[r2SCAN] Ca substituting for Al at the (01-12) twin boundary in corundum Al2O3, substituting on the most compressed Al site, charge -1, one solute atom per 0.98 nm² (remark: not checked against measurements; no finite-size charge correction): E_seg relative to a substitutional site in bulk Al2O3 (negative if bound) = 0.27 eV